Computed values

formula & system & theory & remark & result \\
\hline
step with initial state cyclo[C(C(CH$_{2}$)(CH$_{3}$))CHCHC(CH$_{3}$)CHCH]* and final state cyclo[C(C(CH)(CH$_{3}$))CHCHC(CH$_{3}$)CHCH]* + H* on Ru (10$\bar{1}$1) & - & rev-vdW-DF2 & - & C-H distance in the transition state (breaking bond) 1.63 Å; magnitude of the transition state's imaginary frequency (rigid slab) 813 cm-1; net Bader charge on the adsorbate in the transition state -0.72 e; zero-point correction to the forward barrier -0.13 eV \\
reaction Ni(tmeda)Cl2* → Ni(CH3N(CH3)CH2CHN(CH3)CH3)Cl2* + H* on Al/Ni-terminated NiAl(110) precovered with 6.1 Cl per nm² & 1.64 nm² cell, tmeda: tetramethylethylenediamine & rev-vdW-DF2 & the layer rearranges into a higher form than its reference, and a lower one may exist; the search may have missed a lower arrangement of the layer & C-H distance in the transition state (breaking bond) 2.04 Å; magnitude of the transition state's imaginary frequency (rigid slab) 333 cm-1; net Bader charge on the adsorbate in the transition state -0.41 e; zero-point correction to the forward barrier -0.26 eV \\
CH$_{3}$CC_ads → CH$_{2}$CC_ads + H_ads on aluminum-terminated Al$_{3}$Ta(110) & - & rev-vdW-DF2 & - & C-H distance in the transition state (breaking bond) 1.68 Å; magnitude of the transition state's imaginary frequency (rigid slab) 1104 cm-1; net Bader charge on the adsorbate in the transition state -3.01 e; zero-point correction to the forward barrier -0.19 eV \\
the reaction Ir(EtCp)* → Ir(cyclo[C(CHCH3)CHCHCHCH])* + H* on Si-terminated IrSi(011) (axes b < a < c) & - & rev-vdW-DF2 & the barrier may be too low, as DFT didn't follow the whole path & C-H distance in the transition state (breaking bond) 1.66 Å; magnitude of the transition state's imaginary frequency (rigid slab) 495 cm-1; net Bader charge on the adsorbate in the transition state -0.71 e; zero-point correction to the forward barrier -0.17 eV \\
the reaction CH3CNCH3* → CH3NCCH2* + H* on Ru/Si-terminated CsCl-type RuSi(110) & - & rev-vdW-DF2 & - & C-H distance in the transition state (breaking bond) 1.65 Å; magnitude of the transition state's imaginary frequency (rigid slab) 713 cm-1; net Bader charge on the adsorbate in the transition state -1.30 e; zero-point correction to the forward barrier -0.12 eV \\
the reaction CH2CHCH2* → CH2CCH2* + H* on Ir(211) & - & rev-vdW-DF2 & - & C-H distance in the transition state (breaking bond) 1.50 Å; magnitude of the transition state's imaginary frequency (rigid slab) 760 cm-1; net Bader charge on the adsorbate in the transition state -0.20 e; zero-point correction to the forward barrier -0.15 eV \\
cleavage of adsorbed CHCHCHCHCHC into adsorbed CHCHCCHCHC and one H adatom on the Si-terminated (021) face of TiSi$_{2}$ in the C49 structure (lattice constants ordered a < c < b) & - & rev-vdW-DF2 & the barrier may be far too high, as the path may not begin at the reactant's lowest pose & C-H distance in the transition state (breaking bond) 1.57 Å; magnitude of the transition state's imaginary frequency (rigid slab) 922 cm-1; net Bader charge on the adsorbate in the transition state -3.04 e; zero-point correction to the forward barrier -0.16 eV \\
CH$_{3}$C(CH)O_ads → CH$_{2}$C(CH)O_ads + H_ads on silicon-terminated NiSi$_{2}$(111) & - & rev-vdW-DF2 & - & C-H distance in the transition state (breaking bond) 1.62 Å; magnitude of the transition state's imaginary frequency (rigid slab) 923 cm-1; net Bader charge on the adsorbate in the transition state -1.84 e; zero-point correction to the forward barrier -0.15 eV \\
HCHO(a) → HCO(a) + H(a) on the Mo(321) facet & - & rev-vdW-DF2 & - & C-H distance in the transition state (breaking bond) 1.65 Å; magnitude of the transition state's imaginary frequency (rigid slab) 962 cm-1; net Bader charge on the adsorbate in the transition state -1.16 e; zero-point correction to the forward barrier -0.13 eV \\
the reaction CH* → C* + H* on Al/Rh-terminated RhAl(110) & - & rev-vdW-DF2 & - & C-H distance in the transition state (breaking bond) 1.70 Å; magnitude of the transition state's imaginary frequency (rigid slab) 880 cm-1; net Bader charge on the adsorbate in the transition state -1.57 e; zero-point correction to the forward barrier -0.13 eV \\
reaction Rh(acac)* + O* → Rh(CH3C(O)CHC(CH2)O)* + OH* on Rh(111) & acac: acetylacetonate & rev-vdW-DF2 & the barrier may be too low, as DFT didn't follow the whole path & C-H distance in the transition state (breaking bond) 1.86 Å; H-O distance in the transition state (forming bond) 1.02 Å; magnitude of the transition state's imaginary frequency (rigid slab) 81 cm-1; net Bader charge on the adsorbate in the transition state -0.67 e; zero-point correction to the forward barrier -0.07 eV \\
the reaction Mo(N(CH3)2)* → Mo(CH3NCH2)* + H* on Si-terminated Mo3Si(110) & - & rev-vdW-DF2 & the barrier may be too low, as DFT didn't follow the whole path & C-H distance in the transition state (breaking bond) 1.70 Å; magnitude of the transition state's imaginary frequency (rigid slab) 808 cm-1; net Bader charge on the adsorbate in the transition state 0.19 e; zero-point correction to the forward barrier -0.18 eV \\